compound, system, theory, remark, mean tilt angle θ of the tails relative to the surface normal [deg]
bare (10-10)-oriented GaN surface, "ordered monolayer of the sulfonic acid C18H38O3S (R-SO3H → RSO3* + H*, R = octadecyl, H* on a surface anion), molecular coverage 2.43 nm⁻², 2 per periodic cell", rev-vdW-DF2, this kind of calculation missed its lab check; such tilts were far too large, 64
"bare tetragonal SrTiO3(001), SrO-ended", "ordered monolayer of the thiol C6H6S (R-SH → RS* + H*, R = phenyl, H* on a surface anion), 2.2 molecules per nm², 2 per cell", rev-vdW-DF2, this kind of calculation missed its lab check; such tilts were far too large, 80.5
pristine (111) facet of Ni, "ordered monolayer of the phosphonic acid C12H11O3P (R-PO(OH)2 → RPO3H* + ½ H2, R = biphenyl-4-yl), molecular coverage 4.81 nm⁻², 2 per periodic cell", rev-vdW-DF2, this kind of calculation missed its lab check; such tilts were far too large, 26
theta-TaN(0001) terminated by Ta, "ordered monolayer of the thiol C12H26S (R-SH → RS* + ½ H2, R = dodecyl), molecular coverage 5.38 nm⁻², 2 per periodic cell", rev-vdW-DF2, this kind of calculation missed its lab check; such tilts were far too large, 24.5
bare (110)-oriented RuAl surface, "ordered monolayer of the sulfonic acid C10H5F17O3S (R-SO3H → RSO3* + ½ H2, R = 1H,1H,2H,2H-perfluorodecyl), molecular coverage 3.19 nm⁻², 2 per periodic cell", rev-vdW-DF2, this kind of calculation missed its lab check; r2SCAN+rVV10's magnetism here may be an artefact; such tilts were far too large, 37.5
bare β-Mo2N(001), "ordered monolayer of the amine C6H7N (R-NH2 → RNH2*, R = phenyl), 3.69 molecules per nm², 2 per cell", rev-vdW-DF2, "this kind of calculation missed its lab check; r2SCAN+rVV10's magnetism here may be an artefact; such tilts were far too large; a ring has leant over, and binds through its carbons", 54.5
bare SnO2(110) in the rutile structure, "ordered monolayer of the thiol C6H5F9S (R-SH → RS* + H*, R = 1H,1H,2H,2H-perfluorohexyl, H* on a surface anion), molecular coverage 3.11 nm⁻², 2 per periodic cell", rev-vdW-DF2, this kind of calculation missed its lab check; sensitive to the slab's thickness; such tilts were far too large, 49
bare GeO2(110) in the rutile structure, "ordered monolayer of the carboxylic acid C9H18O2 (R-COOH → RCOO* + H*, R = octyl, H* on a surface anion), molecular coverage 4.2 nm⁻², 3 per periodic cell", rev-vdW-DF2, "this kind of calculation missed its lab check; sensitive to the slab's thickness; such tilts were far too large; protons moved, so the layer isn't quite the equation's product", 47.7